DFT results

compound  space group  case  theory  result  experimental value
Al3Ga2P5  Cm, no. 8  -  PBEsol  lattice constant a 6.683 Å; lattice constant b 19.30 Å; lattice constant c 3.859 Å  -
Ge2N2O(010) surface  Cc, no. 9  t_film = 8.1 Å  PBEsol  mean distance to the nearest neighbour 1.796 Å; distance between the film's outermost nuclei 7.120 Å; shortest distance between two atoms 1.734 Å  -
As2Te3  C2/m, no. 12  -  PBE+D3(BJ)  calculated smallest direct gap 0.454 eV  band gap = 1.0 eV (monoclinic, 0 K)
FeB(001) surface  Cmcm, no. 63  t_film = 7.4 Å  PBE  magnetic moment 0.67 μB per atom  -